Relaxed structures from a DFT study of SiH3Cl adsorbed on Ni/Si-terminated NiSi(111) precovered with 1.9 acac per nm²

They can include metastable forms and reference structures, such as a clean host or a free molecule. Learned potentials proposed many of the starting structures, and made any amorphous part.

A slab (C15ClH24Ni56O6Si65), relaxed in rev-vdW-DF2 with the first 68 atoms held:
167
Lattice="12.7812 0 0 -2.3901 12.0786 0 0 0 30" pbc="T T F"
Si 12.391 1.375 6
Si 5.402 4.395 6
Si 11.195 7.415 6
Si 4.207 10.434 6
Ni 7.761 0.351 6.214
Ni 0.773 3.371 6.214
Ni 6.566 6.391 6.214
Ni -0.422 9.41 6.214
Si 2.795 2.331 6.349
Si 8.588 5.351 6.349
Si 1.6 8.37 6.349
Si 7.393 11.39 6.349
Si 8.068 2.721 6.425
Si 1.08 5.741 6.425
Si 6.873 8.76 6.425
Si -0.115 11.78 6.425
Ni 10.09 1.681 6.56
Ni 3.102 4.701 6.56
Ni 8.895 7.721 6.56
Ni 1.907 10.74 6.56
Si 5.46 0.657 6.774
Si 11.253 3.677 6.774
Si 4.265 6.697 6.774
Si 10.058 9.716 6.774
Ni 4.741 2.824 7.511
Ni 10.534 5.844 7.511
Ni 3.546 8.863 7.511
Ni 9.339 11.883 7.511
Ni 1.213 1.257 7.78
Ni 7.007 4.277 7.78
Ni 0.018 7.296 7.78
Ni 5.811 10.316 7.78
Si 7.483 0.404 8.517
Si 0.494 3.424 8.517
Si 6.288 6.443 8.517
Si -0.701 9.463 8.517
Ni 8.646 2.4 8.731
Ni 1.658 5.42 8.731
Ni 7.451 8.439 8.731
Ni 0.463 11.459 8.731
Si 10.668 1.36 8.866
Si 3.16 1.75 8.942
Si 3.68 4.379 8.866
Si 8.953 4.77 8.942
Si 9.473 7.399 8.866
Si 1.965 7.789 8.942
Si 2.485 10.419 8.866
Si 7.758 10.809 8.942
Ni 5.182 0.71 9.077
Ni 10.975 3.73 9.077
Ni 3.987 6.749 9.077
Ni 9.78 9.769 9.077
Si 6.345 2.706 9.291
Si -0.643 5.725 9.291
Si 5.15 8.745 9.291
Si -1.838 11.765 9.291
Ni -0.167 1.853 10.028
Ni 5.627 4.873 10.028
Ni -1.362 7.892 10.028
Ni 4.432 10.912 10.028
Ni 9.087 0.286 10.296
Ni 2.099 3.305 10.296
Ni 7.892 6.325 10.296
Ni 0.903 9.345 10.296
Si 8.368 2.453 11.033
Si 1.38 5.472 11.033
Si 7.173 8.492 11.033
Si 0.185 11.512 11.033
Ni 3.747 1.421 11.215
Ni 8.324 10.507 11.246
Ni 9.518 4.473 11.276
Ni 2.549 7.494 11.255
Si 5.766 0.374 11.403
Si 11.541 3.382 11.406
Si 4.044 3.771 11.449
Si 4.556 6.417 11.404
Si 9.834 6.844 11.381
Si 10.347 9.462 11.385
Si 2.859 9.83 11.426
Si 11.048 0.767 11.477
Ni -0.932 5.736 11.532
Ni 6.071 2.71 11.553
Ni 4.875 8.762 11.565
Ni -2.096 11.8 11.572
Si 1.46 1.726 11.763
Si 7.214 4.749 11.827
Si 0.271 7.728 11.817
Si 6.048 10.785 11.832
Ni 0.713 3.887 12.509
Ni -0.522 9.928 12.576
Ni 7.653 0.922 12.682
Ni 6.43 6.977 12.691
Ni 9.971 2.355 12.833
Ni 2.94 5.307 12.813
Ni 8.766 8.401 12.805
Ni 1.738 11.358 12.787
Ni 10.328 6.413 13.535
Si 3.429 1.337 13.606
Si 9.167 4.379 13.638
Si 2.253 7.387 13.648
Ni 3.346 9.459 13.649
Si 8.068 10.452 13.633
Ni 11.674 0.418 13.689
Ni 4.601 3.418 13.655
Ni 1.098 1.724 13.948
Si -0.55 5.278 13.878
Si 10.716 8.714 13.925
Si 11.91 2.812 14.037
Si 4.82 5.757 13.955
Ni -0.071 7.549 14.021
Si -1.348 11.572 14.016
Si 3.634 11.786 13.952
Si 6.687 2.512 14.091
Ni 6.89 4.758 14.085
Si 5.433 8.55 14.118
Ni 5.718 10.79 14.074
Si 9.457 0.648 14.209
Si 2.385 3.55 14.215
Si 8.199 6.729 14.201
Si 1.111 9.642 14.205
O 6.746 1.832 15.644
C 6.245 0.484 15.738
O 5.489 7.86 15.673
O 0.486 10.17 15.685
C -0.882 10.611 15.724
C 5.032 6.496 15.755
C 10.913 9.381 15.769
O 9.317 0.774 15.903
O 8.099 6.865 15.902
O -0.41 7.535 16.074
C 4.905 11.549 16.145
C 6.113 5.51 16.159
H 9.961 9.73 16.196
H 4.286 1.159 16.322
C 7.474 5.697 16.301
H 3.041 7.094 16.349
C 6.269 11.703 16.293
H 5.725 4.587 16.6
H 9.329 4.645 16.58
C -1.303 8.261 16.558
H 4.489 10.636 16.584
H 8.081 10.601 16.59
C 5.064 0.471 16.691
C 3.843 6.425 16.698
H 1.991 0.321 16.836
H 3.44 5.401 16.755
H 2.233 11.546 16.778
C -1.043 11.514 16.939
H -2.083 11.861 17.024
C 8.354 4.768 17.08
C 7.113 10.758 17.091
H 7.891 3.781 17.212
H 6.618 9.787 17.233
H 5.386 0.817 17.688
H 4.145 6.744 17.711
H 9.877 7.699 17.814
C 10.943 7.969 17.925
H -0.76 10.984 17.865
H 8.551 5.214 18.071
H 7.323 11.216 18.073
H -1.289 7.142 18.392
H 10.979 8.866 18.562
H 8.054 6.766 20.471
H 10.356 6.663 21.29
Cl 9.186 9.316 21.277
Si 9.012 7.264 21.496
H 8.511 6.978 22.865
